Crystal; Space group; Case; Theory; Remark; Result; observed
OsNa2Se4; P-62m; -; DFT-PBE; -; mean atomic volume 22.5 A^3/atom; -
2H delafossite copper gallium oxide; -; -1.5% (0001) biaxial strain; DFT-PBE; -; "unit-cell parameter a 2.976 Å; lattice constant c 11.64 Å; density ρ 6.147 g cm⁻³; mean nearest-neighbour distance 1.908 Å; shortest O–neighbor distance in the first coordination shell 1.875 Å; longest center-to-vertex distance in the O coordination polyhedron 2.006 Å"; unstrained CuGaO2 (R-3m): density = 6.034 g/cm³ (X-ray)
MgTe3; P-421m; -; PET-OMat-S (machine-learned potential); without LO-TO splitting; top zone-centre optical mode 226 cm^-1; -
Ge2Si5C5; Cm; -; GFN1-xTB (tight binding); -; mean density of states in a window of roughly ±0.4 eV centred on E_F 0.152 states/eV per atom; -